Simulation summary

DFT-PBEsol gives BaSrI$_2$Cl$_2$ (space group R3m) (remark: doubtful: the cell and its end members may not have kept one structure) a mixing enthalpy with respect to R$\bar{3}$m BaSrCl$_4$ and R$\bar{3}$m BaSrI$_4$ of 82.71 meV atom⁻¹.